crystal, symmetry, case, functional, remark, m_e* [m_e], measured
PbSi2C3, Imm2, "+2.4% uniaxial strain along [010], other dimensions held", PBEsol+D3(BJ), -, 0.27, -
Ge2Sc2Se5, "P-3m1, trigonal", -, optB88-vdW, -, 0.28, -
PbGeO2, Cmc21, -, DFT (LDA), -, 0.31, -
ScBi2AlO6, R3, -, DFT-PBEsol, -, 0.56, -
beta-tridymite SiO2, P63/mmc, -0.8% biaxial strain in the (10-10) plane, PBE+D3(BJ), -, 0.60, "SiO2 (amorphous): electron mass 0.5 m_e (film, tunnelling effective mass, thermally grown thin oxide, Fowler-Nordheim tunnelling)"
tungsten selenide WSe3, "P4/ncc, tetragonal", -1% biaxial strain in the (001) plane, r2SCAN+D3(BJ), -, 0.33, -
In2AsAlN4, I-4, -, DFT-r2SCAN, -, 0.59, -
GeMgN4Sn2, "C2, monoclinic", +1.5% shear strain between [001] and [010], DFT-PBE, -, 0.46, -
strontium lead zirconium oxide SrPbZr2O6, "Pmm2, orthorhombic", on the lattice of SrPbTi2O6, DFT-PBE, -, 0.69, -
CuP2SbSe6, "P-31c, trigonal", -, GLLB-SC, -, 0.19, -
Bi3Sb3Se2STe6, -, "sheet, +4.5% uniaxial strain in its plane, at right angles to a shortest lattice vector", DFT-PBE, -, 0.11, -
indium gallium aluminum nitride InGa2Al3N6, "P3m1, trigonal", +3.38% shear strain between [1-100] and [0001], DFT-PBEsol, -, 0.24, -
orthorhombic Se2Si, -, -0.75% biaxial strain in the (001) plane, rev-vdW-DF2, -, 0.56, -
marcasite-type RuAs2, Pnnm, +3% biaxial strain in the (001) plane, WC, -, 0.70, -
Cd4Mg2S3Se3, "P3m1, trigonal", at 2 GPa, GLLB-SC, -, 0.20, -
Sc2TaNbO8, C2, -, LAK, -, 2.28, -
GeO4Si, "I-4, tetragonal", -3% uniaxial strain along [100], MS2, -, 0.54, -
rhombohedral Al4C3, -, +3% biaxial strain in the (0001) plane, WC, doubtful, 0.32, -
Cd3SeTe2, Imm2, "+1.5% biaxial strain in the (010) plane, other dimensions held", WC, -, 0.05, -
indium scandium nitride InSc2N3, "Cmcm, orthorhombic", -, DFT-PBEsol, -, 0.53, -
In2SSe, -, "atomically thin sheet, -1.5% biaxial strain in its plane", DFT-PBE, -, 0.22, -
BiS6Sb3, -, atomically thin sheet, GLLB-SC, -, 0.24, -
lithium niobium oxide LiNbO3, "C2/m, monoclinic", -1.6% uniaxial strain along [010], DFT-PBEsol, -, 1.37, -
Be2YN2Cl, P-6m2, +0.8% biaxial strain in the (0001) plane, DFT-PBE, -, 1.07, -